DFT results

Calculations on elpasolite Cs2AgBiBr6 with r2SCAN+rVV10 yield a B0 of 28 GPa. In the lab, it shows a bulk modulus of 27.3 GPa.

With r2SCAN+rVV10, we obtain for trigonal Bi4GaTe7 [#164] a B0 of 31 GPa.

With r2SCAN+rVV10, we obtain for tetragonal Ta2Mo [#139] a B0 of 228 GPa.

With r2SCAN+D4, we obtain for moncheite (PtTe2) a B0 of 54 GPa.

Calculations on tetragonal Ta5W4 [#139] with r2SCAN+rVV10 yield a B0 of 250 GPa.

With r2SCAN, we obtain for Na2Zn2Si2O7 [Ama2] a B0 of 71 GPa.

With r2SCAN+rVV10, we obtain for NaNi3S3 [P63/m] a B0 of 45 GPa.

With r2SCAN, we obtain for hexagonal Nb4Ni3 [#191] a B0 of 205 GPa.

Calculations on tetragonal Sc2Ni2Tl [#127] with r2SCAN yield a B0 of 105 GPa.

Calculations on orthorhombic Zr3GeN [#63] with r2SCAN yield a B0 of 166 GPa.

With r2SCAN, we obtain for orthorhombic Li2TiSiO5 [#62] a B0 of 112 GPa.

Calculations on orthorhombic EuEr2S4 [#62] with r2SCAN yield a B0 of 66 GPa.

Calculations on hexagonal YNiIn [#189] with r2SCAN+rVV10 yield a B0 of 96 GPa.

With r2SCAN, we obtain for MgIrBr6 [C2] a B0 of 14 GPa.

With r2SCAN+rVV10, we obtain for monoclinic Ti5NbC3 [#12] a B0 of 206 GPa.

With r2SCAN, we obtain for tetragonal B2AsP [#122] a B0 of 155 GPa.